Compound	Space group	Functional	ΔE_hull [meV per atom]	Theoretical density [g/cc]	SOC-corrected formation energy [eV per atom]
VHfI6	P-31m, no. 162	r²SCAN+U+rVV10	1	5.46	-0.913